| crystal | symmetry | theory | result |
|---|---|---|---|
| Lu3As5O12 | P1 | HSE | calculated smallest direct gap 5.03 eV; calculated band gap with SOC 5.00 eV; calculated density 6.34 g/cm3; ΔE vs. competing phases 27 meV/atom |
| BaCuSi2O6 | I4/mmm | HSE | calculated smallest direct gap 4.33 eV; calculated density 4.19 g/cm3; ΔE vs. competing phases 7 meV/atom |